Computed values

At the r²SCAN level, WFe5Si (Amm2) shows a formation energy from the elements of -0.01 eV per atom.
According to r²SCAN, the (103) surface of CsLiMnS2 (I-4m2) (remark: may be polar) has a specific surface energy of 0.42 J/m^2.
At the G0W0@r²SCAN, before the exciton level, Mg2AlNbO6 (R3) shows a calculated G0W0 band gap without excitonic effects of 6.14 eV.
At the r²SCAN level, TaV3Al12 (P4_2/mnm) shows a bulk modulus of 135 GPa.
At the r²SCAN+rVV10 level, Nb3InBi (Cmce) shows a D_calc of 9.14 g/cm^3, a cohesive energy per atom of 5.15 eV per atom and a DOS at the Fermi level of 0.553 per eV per atom.
At the r²SCAN level, Zr2CuSi (Pnma) (spin polarisation off) shows a formation energy from the elements of -0.61 eV per atom.
According to HSE, Mg3MoN4 (P2_1/m) has a calculated band gap Eg of 3.31 eV.
According to r²SCAN, MnFe (P4/mmm) has a D_calc of 7.25 g/cm^3, a cohesive energy per atom of 3.89 eV per atom and a DOS at the Fermi level of 0.415 per eV per atom.